First-principles data

- bare monoclinic ZrO2(-111), surface Zr atom (bonded to 5 O, and to Cl of the adsorbate; 1.0 Å below the adsorbate-free surface's top heavy atom; one of 2 alike) beside the adsorbed product of the step SiCl3* → SiCl2* + Cl* (earlier: Si2Cl6 dissociates at its bond to SiCl3; SiCl3 = trichlorosilyl), coverage 0.75 per nm²: r²SCAN ΔSCF on r²SCAN+rVV10 geometries (remark: its lab check passed, but had no case like this; its calibration, in a metal, may not carry over; the product may have lower forms; less sure for a transition metal in a compound) core-level Zr 3d5/2 binding energy (from the vacuum level of the adsorbate-free surface, calibrated to one measured line) 187.00 eV
- clean C54-TiSi$_{2}$(001), Zr atom (bonded to 3 N and 5 C, and to Si of the surface) of intact adsorbed ZrCp(NMe2)3, coverage 0.64 per nm²: r²SCAN ΔSCF on r²SCAN+rVV10 geometries (remark: its lab check passed, but had no case like this; the thin slab distorts; the surface is metastable, as it has a lower form; its calibration, in a metal, may not carry over; at best metastable, as a reacted form is lower; less sure for a transition metal in a compound) core-level Zr 3d5/2 binding energy (from the Fermi level, calibrated to one measured line) 181.06 eV
- hydroxylated hexagonal La2O3(0001), with 10.0 OH per nm², Zr atom (in C7H11NZr; bonded to N and 5 C, and to 3 O of the surface) of the adsorbed product of the step O-H* + O-Zr(C5H5)(NMe2)2* → (O)2Zr(C5H5)(NMe2)* + HNMe2 (earlier: ZrCp(NMe2)3 binds at O-H and loses NMe2 as HNMe2), coverage 0.83 per nm²: r²SCAN ΔSCF on r²SCAN+rVV10 geometries (remark: its lab check passed, but had no case like this; one of several forms of this termination; the surface is metastable, as it has a lower form; its calibration, in a metal, may not carry over; the product may have lower forms; a little less sure, as it converged slowly; less sure for a transition metal in a compound) core-level Zr 3d5/2 binding energy (from the vacuum level of the adsorbate-free surface, calibrated to one measured line) 184.21 eV